Crystal  Symmetry  Functional  ΔHf [eV per atom]
SbBSeS3  P2_12_12_1  r²SCAN+rVV10  -0.24